{"formula": "Mg3Ni2Ga3", "sg": "Cmcm", "xc": "r²SCAN", "mean Bader basin volume (Mg) [Å³]": 6.6, "mean Bader basin volume (Ni) [Å³]": 20.3, "mean Bader basin volume (Ga) [Å³]": 23.4}
{"formula": "ZrRb2As2", "sg": "No. 72", "xc": "r²SCAN+rVV10", "mean Bader charge (Rb) [e]": 0.77, "mean Bader charge (Zr) [e]": 1.69, "mean Bader charge (As) [e]": -1.61}
{"formula": "AuMg2Sc", "sg": "No. 99", "xc": "r²SCAN", "interband ε2 (3 eV)": 12, "interband ε2 (5 eV)": 3.7}
{"formula": "Ga4Sr3Ge2", "sg": "No. 12", "xc": "r²SCAN", "elastic constant (C11) [GPa]": 89.5, "elastic constant (C12) [GPa]": 23.1, "elastic constant (C13) [GPa]": 25.2, "elastic constant (C22) [GPa]": 130, "elastic constant (C23) [GPa]": 23.2, "elastic constant (C33) [GPa]": 107}
{"formula": "Y2TiPt3Si4", "sg": "P-4m2", "xc": "r²SCAN", "electrons per atom (filled shells, Si 3p)": 3.0, "band centre from the Fermi level (filled shells, Si 3p) [eV]": -3.86}
{"formula": "Ge2VF8", "sg": "No. 2", "xc": "r²SCAN+U+rVV10", "elastic constant (C45) [GPa]": -3.9, "elastic constant (C46) [GPa]": 1.6, "elastic constant (C56) [GPa]": -2.7}
{"formula": "MgSrBaSbAs", "sg": "No. 36", "xc": "HSE", "calculated band gap [eV]": 1.2}
{"formula": "Ag8Sb5As3S16", "sg": "No. 1", "xc": "r²SCAN", "mean Bader basin volume (Ag) [Å³]": 20.1, "mean Bader basin volume (Sb) [Å³]": 21.7, "mean Bader basin volume (As) [Å³]": 19.2, "mean Bader basin volume (S) [Å³]": 23.6}